crystal; symmetry; system; method; total spin moment per cell [Bohr magnetons]; largest atomic spin magnetic moment [Bohr magnetons]
inverse spinel Mg2O4Ti; No. 74; neutral Mg_Ti center, simulation box of 28 atoms; DFT-PBEsol; 1.992; 0.195